Simulation summary

When a pair made of a substitutional Pt dopant and a substitutional Ge dopant in c-Si is calculated with HSE, the net magnetic moment of the defect with charge +2 is 0 μB and the net magnetic moment of the defect with charge +1 is 1 μB. When a F dopant on an O site in zinc-blende ZnO is calculated with HSE (remark: further charges may be stable), the E(+/0) - E_VBM is 2.37 eV and the E_CBM - E(+/0) is 0.03 eV. We ran r²SCAN on the (110) surface of frankdicksonite (BaF2) (terminated by half a plane of BaF2 over BaF2) and found that its specific surface energy is 0.46 J m⁻². Experimentally, BaF2 (Fm-3m) has a surface energy of 0.28 J/m² (single crystal, solid-vapour). We ran r2SCAN with HSE06 band edges on the Ca vacancy in Ca2B6O11 in P21/c, #14 (Wyck. 4e, frac. coords 0.03 0.01 0.28, defect's lowest-energy growth limit) and found that its formation energy E_f of the defect with charge +2 for a Fermi level at the top of the valence band is 2.97 eV, its formation energy E_f of the defect with charge -1 for a Fermi level at the top of the valence band is 4.72 eV and its formation energy E_f of the defect with charge -2 for a Fermi level at the top of the valence band is 7.23 eV. We ran HSE on the (100) surface of LaInF6 in Fm-3m (ending in F over LaInF4, from the bulk band edges) and found that its E_vac − E_VBM is 11.90 eV. We ran r²SCAN on a pair made of a Sn dopant on a Hf site and a Ca dopant on a Hf site in monoclinic HfO2 and found that its complex binding energy ((Ca(Hf)-Sn(Hf))[2-] from Ca(Hf)[2-] + Sn(Hf)[0], positive = bound) is 0.09 eV. When Ag(i) migration in tetragonal AgInSe2 (ion charge: 1, path: the easiest) is calculated with HSE06 on a learned potential's paths, the migration barrier is 0.11 eV. We ran r2SCAN+rVV10 with HSE06 band edges on the Se vacancy in Zn2TeSe in I-42d, #122 (remark: further charges may be stable) and found that its ZPL energy for hole capture by the +1 charge state is 1.32 eV, its E_rel (h⁺ capture at q = +1) is 1.05 eV, its average phonon energy ⟨ħω⟩ for hole trapping at a defect of charge +1 is 11 meV, its Huang–Rhys factor (lower bound) for hole capture in the +1 charge state is 91.2 and its classical barrier ΔEb for non-radiative hole capture in the +1 charge state is 0.02 eV. When the O vacancy in R-Nb2O5 in C2/m, #12 (4i Wyckoff site with reduced coordinates (0.15, 0, 0.51)) is calculated with HSE (remark: further charges may be stable), the ZPL energy for hole capture by the +1 charge state is 3.42 eV, the E_rel (h⁺ capture at q = +1) is 0.52 eV, the average phonon energy ⟨ħω⟩ for hole trapping at a defect of charge +1 is 97 meV, the Huang–Rhys factor (lower bound) for hole capture in the +1 charge state is 5.3, the classical barrier ΔEb for non-radiative hole capture in the +1 charge state is 4.07 eV and the emission maximum assuming radiative hole capture by a center of charge +1 is 2.90 eV. When the (010) surface of 6-MnP4 (terminated by half a plane of P over P, from the bulk band edges) is calculated with r²SCAN, the EA is 4.51 eV. We ran r2SCAN with HSE06 band edges on antisite Hg on the Ge sublattice in Ag2HgGeS4 in I-42m, #121 and found that its number of unpaired electrons in the +1 charge state is 1, its number of unpaired electrons in the 0 charge state is 0.00 and its number of unpaired electrons in the -2 charge state is 0.00. We ran r2SCAN with HSE06 band edges on antisite Ga on the Y sublattice in YGG (Y3Ga5O12) (remark: further charges may be stable) and found that its luminescence band width at 300 K for capture of an electron by the defect with charge +1 is 0.66 eV. We ran r2SCAN with HSE06 band edges on the Hg vacancy in defect chalcopyrite HgAl2Se4 (defect formation energy minimized over growth conditions) (remark: further charges may be stable) and found that its formation energy with the Fermi level at midgap is 1.32 eV. We ran r2SCAN with HSE06 band edges on the O vacancy in Li5TlO4 in P42/nmc, #137 (8g (0.25, 0.64, 0.02)) (remark: further charges may be stable) and found that its no-phonon line energy for electron trapping by the defect in charge state +1 is 1.65 eV, its dFC (electron capture, initial charge state +1) is 0.80 eV, its mean phonon energy ħω for electron capture at q = +1 is 52 meV, its lower-bound Huang-Rhys factor for capture of an electron by the defect with charge +1 is 15.5, its classical barrier for nonradiative electron capture in the +1 charge state is 0.23 eV and its peak photon energy emitted if electron capture by the +1 charge state is radiative is 0.85 eV. We ran r2SCAN+rVV10 on the (001) surface of C9H11Cu2N15 in P-1, #2 (terminated by HN over N) and found that its computed forbidden gap width at the crystal surface is 1.09 eV. We ran r²SCAN on the (10-11) surface of hexagonal ZrP in P63/mmc (ending in half a plane of P over P and Zr) and found that its vacuum work function is 4.39 eV. When the (001) surface of K2MnP2S6 in P21/c (ending in 2 S over P, from the bulk band edges) is calculated with r2SCAN+rVV10, the EA is 3.45 eV. When interstitial H in SrGaAlS4 in P4/nbm, #125 is calculated with r2SCAN with HSE06 band edges, the E(+/-) - E_VBM is 2.59 eV and the E_CBM - E(+/-) is 1.15 eV. When Cu vacancy in CuNiSbS3 in P212121 is calculated with DD-RSH-CAM, the E(0/-) - E_VBM is 0.02 eV and the E_CBM - E(0/-) is 1.75 eV. When a dilute B dopant on a Si site in β-ZrSi in Cmcm, #63 is calculated with r²SCAN, the dissolution energy at saturation is 0.80 eV and the ΔV is -8.2 Å³ per solute atom. We ran HSE on a Cl dopant on an O site in Ca4NiO6 in R-3c, #167 (remark: further charges may be stable) and found that its E(+/0) - E_VBM is 1.17 eV and its E_CBM - E(+/0) is 1.87 eV. When the Na vacancy in NaRhZrO4 in Imma, #74 is calculated with r2SCAN with HSE06 band edges (remark: further charges may be stable), the luminescence band width at 300 K for capture of an electron by the defect with charge 0 is 0.48 eV. When the (001) surface of KNa2FeO3 in Pnma (ending in 2 Na over O) is calculated with r2SCAN+U, the local moment on the iron atoms nearest the surface is 3.68 μB. When a self-trapped electron in AgMgVO4 in Pnma is calculated with r²SCAN, the E_trap is 0.63 eV, the energy level below the conduction band minimum is 1.46 eV, the lattice distortion energy is 0.83 eV and the barrier height for site-to-site hopping is 0.26 eV.